According to HSE06, LaLu3N2Se2F2 [Cm] has a theoretical band gap Eg of 2.48 eV. According to GGA-PBEsol, AcSBr [No. 129] has a ΔHf of -2.25 eV atom⁻¹. At the GGA-PBEsol level, Y4AsP2Se [No. 10] (-1.5% equibiaxial strain in (001)) (remark: without LO-TO splitting) shows a highest phonon wavenumber at q = 0 (without LO–TO splitting) of 314 cm⁻¹. At the r²SCAN level, TiIrAl3 [No. 156] shows a theoretical band gap Eg of 0.00 eV. At the MACE-MPA-0 (machine-learned potential) level, SiGe [No. 166] shows a volume per atom of 21.7 A^3/atom. According to revTPSS, MgYCu2 [Fm-3m] has a theoretical band gap Eg of 0.00 eV. At the GGA-PBEsol level, LiIrS2 [No. 166] (remark: doubtful) shows a static dielectric constant ε0 of 35.5. According to HSE06+D3(BJ), CB4Cl6O [R3m] has a lowest ω_opt(Γ) (< 0 if imaginary) of 30.94 cm⁻¹. At the N12 level, Ba2CaSe3 [No. 164] shows an elastic constant C13 of 28.73 GPa, an elastic constant C33 of 67.97 GPa, an elastic constant C44 of 30.45 GPa, a Poisson's ratio (Voigt–Reuss–Hill average) of 0.257, an aggregate compressional wave velocity VP of 3.892 km s⁻¹ and a S-wave velocity of the polycrystalline material of 2.227 km s⁻¹. According to LDA, CSi4 [No. 74] has an electronic density of states near the Fermi level (within about 0.2 eV) of 0.122 states/eV per atom. At the HSE06 level, SrSnS2 [No. 8] (lattice parameters set to SrSnSe2 values) shows a theoretical band gap Eg of 1.41 eV. According to PET-MAD-S 1.6 (machine-learned potential), ZrTa2C [C2/m] has a volume per atom of 16.3 A^3/atom.